At the HSE06 level, polar orthorhombic (Pca21) ZrO2 with Si on 6.25% of the cation sites, with the dopants filling adjacent cation planes in turn, normal to the polar phase's c axis (stress-free, Zr30Si2O64 cell) shows a mean static dielectric constant at fixed strain of 26.2, an εa at fixed strain (static, long axis) of 20.3, a low-frequency dielectric constant along [010], clamped cell of 28.1 and an εc at fixed strain (static, polar axis) of 30.2.